{"formula": "amorphous Sn51Ga38Zn11 oxide", "xc": "r2SCAN with HSE06's shift", "remark": "a learned potential made the glass", "refractive index at 633 nm": 2.024}
{"formula": "amorphous Zn38Sn32In30 oxide", "xc": "r2SCAN with HSE06's shift", "remark": "a learned potential made the glass", "refractive index at 633 nm": 2.103}
{"formula": "amorphous In66Mg19Sn15 oxide", "xc": "r2SCAN with HSE06's shift", "remark": "a learned potential made the glass", "refractive index at 633 nm": 2.056}
{"formula": "amorphous Ga44In28Zn17Sn11 oxide", "xc": "r2SCAN with HSE06's shift", "remark": "a learned potential made the glass", "refractive index at 633 nm": 2.014}
{"formula": "amorphous B60C17N15H8 at 2.468 g/cm³", "xc": "r2SCAN with HSE06's shift", "remark": "a learned potential made the glass; this method failed a lab check: refractive index", "refractive index at 633 nm": 2.836}
{"formula": "amorphous In81Zn19 oxide", "xc": "r2SCAN with HSE06's shift", "remark": "a learned potential made the glass", "refractive index at 633 nm": 2.166}
{"formula": "amorphous In30Sn27Ge26Zn17 oxide", "xc": "r2SCAN with HSE06's shift", "remark": "a learned potential made the glass", "refractive index at 633 nm": 1.994}
{"formula": "Sn₀.₆₄Ga₀.₃₆O₁.₈₂ glass", "xc": "r2SCAN with HSE06's shift", "remark": "a learned potential made the glass", "refractive index at 633 nm": 2.019}
{"formula": "Si–B–H glass (12 at.% Si, 60 at.% B and 28 at.% H, mass density 1.875 g cm⁻³)", "xc": "r2SCAN with HSE06's shift", "remark": "a learned potential made the glass; this method failed a lab check: refractive index", "refractive index at 633 nm": 2.799}
{"formula": "Ga₀.₉Hf₀.₁O₁.₅₅ glass", "xc": "r2SCAN with HSE06's shift", "remark": "a learned potential made the glass", "refractive index at 633 nm": 1.921}
{"formula": "In₀.₄₇Zn₀.₃Al₀.₁₂Sn₀.₁₁O₁.₄₀₅ glass", "xc": "r2SCAN with HSE06's shift", "remark": "a learned potential made the glass", "refractive index at 633 nm": 2.049}
{"formula": "Si–H glass (61 at.% Si and 39 at.% H, mass density 1.882 g cm⁻³)", "xc": "r2SCAN with HSE06's shift", "remark": "a learned potential made the glass; this method failed a lab check: refractive index", "refractive index at 633 nm": 3.299}
{"formula": "amorphous In68Ga21Zn11 oxide", "xc": "r2SCAN with HSE06's shift", "remark": "a learned potential made the glass", "refractive index at 633 nm": 2.096}
{"formula": "Si-N glass (20 at.% N, balance Si, mass density 2.373 g cm⁻³)", "xc": "r2SCAN with HSE06's shift", "remark": "a learned potential made the glass; this method failed a lab check: refractive index", "refractive index at 633 nm": 3.816}
{"formula": "Zn₀.₅₂Ga₀.₂₉W₀.₁₉O₁.₅₂₅ glass", "xc": "r2SCAN with HSE06's shift", "remark": "a learned potential made the glass", "refractive index at 633 nm": 1.974}
{"formula": "amorphous Si78C13N9 at 2.483 g/cm³", "xc": "r2SCAN with HSE06's shift", "remark": "a learned potential made the glass; this method failed a lab check: refractive index", "refractive index at 633 nm": 3.764}
{"formula": "Si₀.₆₆N₀.₃₄ glass (mass density 2.391 g cm⁻³)", "xc": "r2SCAN with HSE06's shift", "remark": "a learned potential made the glass; this method failed a lab check: refractive index", "refractive index at 633 nm": 3.224}
{"formula": "In₀.₈₇Hf₀.₁₃O₁.₅₆₅ glass", "xc": "r2SCAN with HSE06's shift", "remark": "a learned potential made the glass", "refractive index at 633 nm": 2.115}
{"formula": "amorphous Ga61Sn29Ge10 oxide", "xc": "r2SCAN with HSE06's shift", "remark": "a learned potential made the glass", "refractive index at 633 nm": 1.946}
{"formula": "glassy Ga0.43Sn0.4Zn0.17O1.61", "xc": "r2SCAN with HSE06's shift", "remark": "a learned potential made the glass", "refractive index at 633 nm": 2.000}
{"formula": "Zn₀.₅₈In₀.₂₄Ge₀.₁₂Sn₀.₀₆O₁.₃ glass", "xc": "r2SCAN with HSE06's shift", "remark": "a learned potential made the glass", "refractive index at 633 nm": 2.056}
{"formula": "Sn₀.₄₁In₀.₃₄Ga₀.₂₅O₁.₇₀₅ glass", "xc": "r2SCAN with HSE06's shift", "remark": "a learned potential made the glass", "refractive index at 633 nm": 2.058}
{"formula": "Zn₀.₃₇Sn₀.₃₆In₀.₂₇O₁.₄₉₅ glass", "xc": "r2SCAN with HSE06's shift", "remark": "a learned potential made the glass", "refractive index at 633 nm": 2.101}
{"formula": "Zn₀.₃₅In₀.₂₇Sn₀.₂₄Al₀.₁₄O₁.₄₄₅ glass", "xc": "r2SCAN with HSE06's shift", "remark": "a learned potential made the glass", "refractive index at 633 nm": 2.030}
{"formula": "Si–H glass (73 at.% Si and 27 at.% H, mass density 1.914 g cm⁻³)", "xc": "r2SCAN with HSE06's shift", "remark": "a learned potential made the glass; this method failed a lab check: refractive index", "refractive index at 633 nm": 3.382}
{"formula": "glassy In0.54Sn0.32Si0.14Ox", "xc": "r2SCAN with HSE06's shift", "remark": "a learned potential made the glass", "refractive index at 633 nm": 1.993}
{"formula": "Zn₀.₅₈Sn₀.₄₂O₁.₄₂ glass", "xc": "r2SCAN with HSE06's shift", "remark": "a learned potential made the glass", "refractive index at 633 nm": 2.086}
{"formula": "Si–B–N–H glass (22 at.% Si, 27 at.% B, 27 at.% N and 24 at.% H, mass density 2.616 g cm⁻³)", "xc": "r2SCAN with HSE06's shift", "remark": "a learned potential made the glass; this method failed a lab check: refractive index", "refractive index at 633 nm": 2.490}
{"formula": "Zn₀.₃₉Sn₀.₃₁Mg₀.₃O₁.₃₁ glass", "xc": "r2SCAN with HSE06's shift", "remark": "a learned potential made the glass", "refractive index at 633 nm": 1.960}
{"formula": "Ga₀.₅₅Zn₀.₄₅O₁.₂₇₅ glass", "xc": "r2SCAN with HSE06's shift", "remark": "a learned potential made the glass", "refractive index at 633 nm": 1.945}
{"formula": "amorphous In35Sn33Zn32 oxide", "xc": "r2SCAN with HSE06's shift", "remark": "a learned potential made the glass", "refractive index at 633 nm": 2.102}
{"formula": "C₀.₅₅Si₀.₄₅ glass (mass density 2.660 g cm⁻³)", "xc": "r2SCAN with HSE06's shift", "remark": "a learned potential made the glass; this method failed a lab check: refractive index", "refractive index at 633 nm": 2.916}